Simulation summary

* strontium indium zirconium oxide (Sr2InZrO6) (space group P2_1/c, #14): r2SCAN log moment slope with log volume 0.24, hydrostatic bulk modulus 133 GPa
* intermetallic CrZn6 (space group Fm-3m, #225): r2SCAN log moment slope with log volume 1.37, hydrostatic bulk modulus 83.3 GPa
* intermetallic Zr3Ti2Au3 (space group P6_3/mcm, #193): r2SCAN log moment slope with log volume 0.33, hydrostatic bulk modulus 139 GPa
* intermetallic TiCoCuGa (space group F-43m, #216): r2SCAN log moment slope with log volume 1.51, hydrostatic bulk modulus 156 GPa